Relaxed structures from a DFT study of Mn on Ga's site next to interstitial N in GaN (P63mc)

They can include metastable forms, forms that only their symmetry keeps from distorting, and reference structures, such as a clean host or a free molecule. Many lattices were held, and may come from another functional. Learned potentials proposed many of the starting structures, and made any amorphous part.

A supercell with the defect (35 Ga, 1 Mn and 37 N atoms, charge -1, net moment 4 μB), relaxed in r2SCAN:
73
Lattice="-7.9599 2.7574 5.1846 7.9599 -2.7574 5.1846 4.7759 8.2721 5.1846" pbc="T T T"
N -0.024 1.86 1.989
Ga -1.618 0.916 2.604
Ga 1.59 0.907 2.566
N 6.225 -1.832 4.549
N -1.585 0.907 4.543
N 1.587 0.921 4.535
N 4.773 0.918 4.546
N 0.054 3.691 4.541
N 3.185 3.667 4.545
N -3.028 3.675 4.555
Ga 4.689 -0.914 5.196
Ga -3.192 1.828 5.175
Ga -0.007 1.847 5.151
Ga 3.179 1.84 5.157
Ga 6.352 1.85 5.192
Ga -1.506 4.607 5.202
Ga 1.624 4.602 5.195
Ga 4.773 4.576 5.197
Ga 3.186 7.355 5.171
N 4.757 -0.907 7.145
N -3.187 1.839 7.129
N 6.365 1.842 7.14
N -0.017 1.861 7.085
N 3.192 1.854 7.091
N 1.602 4.592 7.149
N 4.777 4.591 7.149
N 7.962 4.584 7.144
N 0.005 7.341 7.133
N 3.175 7.358 7.131
N -4.754 4.612 7.177
N -1.575 4.6 7.152
N 6.36 7.359 7.167
Ga 1.586 0.874 7.658
Ga -1.587 0.929 7.785
Ga 4.76 0.927 7.799
Ga 7.962 0.942 7.789
Ga -3.165 3.664 7.787
Ga 0.012 3.666 7.781
Ga 3.191 3.663 7.779
Ga 6.37 3.679 7.784
Ga 9.555 3.682 7.786
Ga -1.588 6.439 7.782
Ga 1.595 6.432 7.783
Ga 4.782 6.448 7.755
Ga 7.942 6.443 7.751
Ga -4.765 6.451 7.794
Ga -0.005 9.184 7.796
N 0.892 0.696 9.538
N 2.318 0.677 9.549
N -0.015 3.686 9.739
N 3.209 3.671 9.735
N 6.375 3.681 9.735
N 9.539 3.673 9.734
N -1.596 6.424 9.732
N 1.606 6.387 9.733
N 4.748 6.428 9.715
N 7.921 6.423 9.713
N -3.271 9.1 9.711
N 0.083 9.084 9.715
Ga 6.339 7.339 10.326
Mn -1.595 10.088 10.252
Ga -0.208 1.891 10.437
Ga 3.403 1.884 10.443
Ga 1.604 4.563 10.377
Ga 4.789 4.613 10.367
Ga 7.962 4.602 10.369
Ga 0.015 7.312 10.376
Ga 3.173 7.347 10.37
N 1.601 4.596 12.325
N 4.781 4.59 12.313
N 6.36 7.302 12.27
N 3.179 7.361 12.322
Ga 4.765 6.433 12.974

A supercell with the defect (35 Ga, 1 Mn and 37 N atoms, charge -1, net moment 4 μB), relaxed in HSE06:
73
Lattice="-7.9599 2.7574 5.1846 7.9599 -2.7574 5.1846 4.7759 8.2721 5.1846" pbc="T T T"
N -0.023 1.858 1.988
Ga -1.617 0.914 2.604
Ga 1.591 0.907 2.571
N 6.227 -1.834 4.549
N -1.583 0.906 4.543
N 1.588 0.922 4.54
N 4.773 0.918 4.546
N 0.05 3.69 4.541
N 3.183 3.667 4.545
N -3.031 3.675 4.556
Ga 4.693 -0.915 5.194
Ga -3.189 1.827 5.174
Ga -0.007 1.847 5.152
Ga 3.18 1.842 5.158
Ga 6.352 1.851 5.19
Ga -1.509 4.606 5.2
Ga 1.62 4.6 5.193
Ga 4.771 4.579 5.194
Ga 3.183 7.352 5.17
N 4.76 -0.907 7.143
N -3.186 1.839 7.13
N 6.365 1.842 7.139
N -0.017 1.86 7.086
N 3.194 1.854 7.092
N 1.602 4.59 7.149
N 4.777 4.591 7.148
N 7.962 4.584 7.143
N 0.005 7.339 7.133
N 3.175 7.356 7.132
N -4.754 4.612 7.176
N -1.575 4.599 7.152
N 6.363 7.359 7.186
Ga 1.587 0.872 7.651
Ga -1.586 0.927 7.784
Ga 4.76 0.925 7.797
Ga 7.961 0.94 7.788
Ga -3.165 3.664 7.786
Ga 0.01 3.665 7.78
Ga 3.192 3.664 7.778
Ga 6.37 3.679 7.782
Ga 9.554 3.681 7.785
Ga -1.588 6.439 7.781
Ga 1.595 6.429 7.781
Ga 4.783 6.447 7.757
Ga 7.944 6.442 7.754
Ga -4.766 6.45 7.794
Ga 0 9.182 7.794
N 0.902 0.71 9.539
N 2.306 0.694 9.549
N -0.017 3.684 9.74
N 3.209 3.673 9.736
N 6.374 3.682 9.735
N 9.536 3.671 9.734
N -1.597 6.426 9.733
N 1.606 6.386 9.733
N 4.749 6.429 9.719
N 7.924 6.422 9.718
N -3.278 9.099 9.707
N 0.093 9.083 9.71
Ga 6.341 7.338 10.326
Mn -1.593 10.094 10.253
Ga -0.209 1.89 10.436
Ga 3.403 1.886 10.442
Ga 1.603 4.564 10.377
Ga 4.789 4.614 10.367
Ga 7.961 4.6 10.369
Ga 0.016 7.316 10.373
Ga 3.173 7.346 10.368
N 1.6 4.594 12.325
N 4.781 4.588 12.313
N 6.361 7.301 12.273
N 3.177 7.36 12.32
Ga 4.763 6.432 12.973

A supercell with the defect (35 Ga, 1 Mn and 37 N atoms, charge -1, net moment 4 μB), relaxed in PBEsol:
73
Lattice="-7.9599 2.7574 5.1846 7.9599 -2.7574 5.1846 4.7759 8.2721 5.1846" pbc="T T T"
N -0.022 1.858 1.984
Ga -1.617 0.917 2.602
Ga 1.591 0.907 2.564
N 6.23 -1.833 4.546
N -1.589 0.907 4.541
N 1.587 0.922 4.533
N 4.773 0.919 4.548
N 0.055 3.692 4.539
N 3.188 3.671 4.548
N -3.026 3.675 4.556
Ga -0.01 1.848 5.148
Ga 4.693 -0.915 5.195
Ga -3.195 1.83 5.175
Ga 3.178 1.841 5.16
Ga 6.353 1.848 5.193
Ga -1.505 4.607 5.202
Ga 1.624 4.603 5.195
Ga 4.777 4.58 5.198
Ga 3.188 7.355 5.172
N 4.757 -0.907 7.144
N -3.19 1.841 7.129
N 6.361 1.842 7.14
N -0.025 1.864 7.082
N 3.184 1.851 7.098
N 1.601 4.593 7.149
N 4.776 4.59 7.149
N 7.961 4.585 7.144
N 0.004 7.345 7.134
N 3.174 7.358 7.13
N -4.754 4.615 7.18
N -1.576 4.601 7.153
N 6.359 7.359 7.155
Ga 1.575 0.87 7.652
Ga 7.94 6.444 7.748
Ga -1.59 0.93 7.782
Ga 4.755 0.926 7.801
Ga 7.961 0.942 7.786
Ga -3.165 3.665 7.789
Ga 0.01 3.668 7.781
Ga 3.19 3.664 7.781
Ga 6.369 3.679 7.785
Ga 9.555 3.683 7.786
Ga -1.588 6.441 7.783
Ga 1.594 6.433 7.783
Ga 4.781 6.448 7.753
Ga -4.765 6.453 7.797
Ga -0.007 9.189 7.799
N 0.909 0.687 9.53
N 2.33 0.647 9.57
N -0.014 3.684 9.739
N 3.208 3.668 9.737
N 6.375 3.682 9.736
N 9.54 3.674 9.734
N -1.596 6.424 9.732
N 1.605 6.389 9.733
N 4.748 6.428 9.714
N 7.923 6.424 9.711
N -3.26 9.109 9.715
N 0.074 9.09 9.719
Ga 6.34 7.338 10.323
Mn -1.594 10.082 10.259
Ga -0.197 1.884 10.43
Ga 3.403 1.881 10.446
Ga 1.604 4.564 10.378
Ga 4.788 4.612 10.369
Ga 7.963 4.603 10.37
Ga 0.013 7.315 10.376
Ga 3.173 7.347 10.369
N 1.6 4.597 12.325
N 4.78 4.592 12.315
N 6.36 7.302 12.265
N 3.179 7.361 12.321
Ga 4.768 6.437 12.976

A supercell with the defect (35 Ga, 1 Mn and 37 N atoms, charge -1, net moment 4 μB), relaxed in RPBE:
73
Lattice="-7.9599 2.7574 5.1846 7.9599 -2.7574 5.1846 4.7759 8.2721 5.1846" pbc="T T T"
N -0.022 1.86 1.99
Ga -1.619 0.918 2.604
Ga 1.59 0.906 2.563
N 6.223 -1.83 4.549
N -1.588 0.908 4.543
N 1.586 0.921 4.532
N 4.774 0.918 4.546
N 0.057 3.693 4.541
N 3.187 3.67 4.546
N -3.025 3.676 4.556
Ga -0.009 1.849 5.148
Ga 4.686 -0.913 5.197
Ga -3.195 1.831 5.176
Ga 3.179 1.841 5.154
Ga 6.353 1.847 5.192
Ga -1.503 4.609 5.205
Ga 1.627 4.605 5.197
Ga 4.777 4.574 5.201
Ga 3.19 7.358 5.173
N 4.755 -0.905 7.146
N -3.187 1.84 7.129
N 6.363 1.842 7.14
N -0.019 1.864 7.083
N 3.191 1.856 7.09
N 7.962 4.584 7.145
N 0.005 7.345 7.134
N 3.174 7.36 7.13
N -4.757 4.613 7.179
N -1.575 4.601 7.155
N 1.603 4.594 7.151
N 4.777 4.59 7.151
N 6.36 7.359 7.154
Ga 1.584 0.873 7.644
Ga 7.942 6.444 7.747
Ga -1.585 0.931 7.787
Ga 4.756 0.928 7.801
Ga 7.962 0.945 7.789
Ga -3.165 3.664 7.786
Ga 0.013 3.668 7.782
Ga 3.19 3.664 7.78
Ga 6.37 3.679 7.786
Ga 9.557 3.684 7.788
Ga -1.587 6.442 7.782
Ga 1.595 6.434 7.784
Ga 4.781 6.449 7.751
Ga -4.765 6.454 7.795
Ga -0.008 9.189 7.8
N 0.89 0.676 9.535
N 2.324 0.655 9.548
N -0.011 3.683 9.739
N 3.206 3.668 9.736
N 6.375 3.683 9.737
N 9.541 3.675 9.736
N -1.595 6.422 9.732
N 1.606 6.387 9.734
N 4.744 6.428 9.711
N 7.92 6.423 9.708
N -3.265 9.101 9.716
N 0.078 9.083 9.72
Ga 6.336 7.337 10.319
Mn -1.594 10.075 10.258
Ga -0.201 1.888 10.438
Ga 3.398 1.882 10.445
Ga 1.605 4.563 10.379
Ga 4.788 4.613 10.368
Ga 7.963 4.604 10.37
Ga 0.014 7.309 10.379
Ga 3.172 7.348 10.371
N 1.601 4.598 12.325
N 4.781 4.593 12.314
N 6.36 7.3 12.262
N 3.18 7.363 12.322
Ga 4.768 6.437 12.977
